crystal & symmetry & case & theory & remark & result \\
\hline
ZrPt4S4Se6 & P3m1, trigonal & - & HSE06+D3(BJ) & doubtful: the gap is so narrow that the bands may be crossed or inverted & calculated VBM–CBM gap 0.09 eV \\
Hf4ZrS9Te & P3m1, trigonal & - & optB88-vdW & - & density of states N(E) averaged over approximately EF ± 0.4 eV 0.166 states/eV per atom \\
Ni2CuSn & Fm-3m & -2% biaxial strain in the (111) plane & r²SCAN+SOC & - & density of states N(E) averaged over approximately EF ± 0.2 eV 0.504 states/eV per atom; average electron speed at the Fermi level 6.539 10⁵ m/s; ΔE vs. the undeformed cell 10.79 meV/atom; mean in-plane stress σ∥ (positive = tensile) -6.866 GPa \\
Ta3Au5 & P4/mmm, tetragonal & - & LDA & - & density of states N(E) averaged over approximately EF ± 0.2 eV 0.769 states/eV per atom \\